DFT results

| compound | space group | functional | remark | ΔEf [eV/atom] | experiment |
|---|---|---|---|---|---|
| RbNa₂P | R3̄m | PBEsol | - | -0.24 | - |
| Li₂MnSnSe₄ | I4̄ | HSE06 | - | -0.98 | - |
| TaVN₂ | P6̄ | HSE06 | doubtful: it includes the strain energy of another functional's geometry | -1.22 | - |
| In₂Ga₃AlNP₅ | Cm | LDA | doubtful: it includes the strain energy of another functional's geometry | -0.32 | - |
| LaRh2B2N | I4/mmm | PET-OMAD-S (machine-learned potential) | - | -0.94 | - |
| Mg₂Si | P4/nmm | LDA | doubtful: it includes the strain energy of another functional's geometry | -0.08 | Mg2Si (cubic, Fm-3m): formation enthalpy -63.59 kJ/mol |
| BaLaGa₂O₆ | Fm3̄m | r²SCAN | - | -2.51 | - |
| Fe2RuAl3 | P4/mmm | SevenNet-l3i5 (machine-learned potential) | - | -0.48 | - |
| Ag₂HgCl₂Br₂ | C2 | HSE06 | - | -0.62 | - |
| Pt₂Zn₂Si | P3̄m1 | BLYP | doubtful: it relaxed to a cell whose proportions differ from the given one's by over 8% | -0.46 | - |
| Fr₂RbH₃ | I4/mmm | revTPSS | - | -0.17 | - |
| Y₄Sc | I4/m | HSE06 | doubtful: it includes the strain energy of another functional's geometry | 0.09 | - |